Computed values

r2SCAN+rVV10 run on freestanding ZrO₂ membrane with (101) faces and 5 cation layers, derived from the tetragonal P42/nmc polymorph, planes indexed in a 3.6 × 3.6 × 5.2 Å lattice, strained by +3% along both in-plane axes, bare surfaces (remark: not checked against measurements; it may have no barrier to the lower form; only metastable) finished: surface stress along the 7.41 Å cell edge (tensile positive) = 2.35 N/m, diagonal component of the surface stress tensor perpendicular to the 7.41 Å lattice vector (tension taken as positive) = 2.02 N/m, surface shear stress magnitude along the 7.41 Å cell vector = 1.87 N/m